Calculations on Cs3Au3P2 [R-3m] with DFT-r2SCAN yield a calculated electronic band gap of 1.4 eV.
With DFT-HSE06, we obtain for cubic perovskite rubidium magnesium trifluoride a calculated electronic band gap of 9.7 eV.
Calculations on AlRuO4 [I41md] with DFT-HSE06 yield a calculated electronic band gap of 1.5 eV.
With DFT-r2SCAN, we obtain for CsFe<sub>2</sub>O<sub>4</sub> [I-4] a calculated electronic band gap of 0.0 eV.
With DFT-HSE06, we obtain for barium sulphate (BaSO<sub>4</sub>) [P2<sub>1</sub>/c] a calculated electronic band gap of 7.8 eV.
With HSE06+D3, we obtain for InSiTe3 [R-3] a calculated electronic band gap of 1.2 eV.
With DFT-HSE06, we obtain for Ba<sub>2</sub>Ag<sub>5</sub>BiTe<sub>6</sub> [C2/m] a calculated electronic band gap of 1.2 eV.
Calculations on CsRbF<sub>2</sub> [Fd-3m] with DFT-r2SCAN yield a calculated electronic band gap of 6.2 eV.